With PBE+D3(BJ), we obtain for the potassium lithium iodide KLi3I4 in Pm-3m, no. 221 (remark: doubtful: the cell and its end members may not have kept one structure) an energy of mixing ΔE_mix (reference states: KI and LiI, both in space group Fm-3m) of 109.7 meV/atom.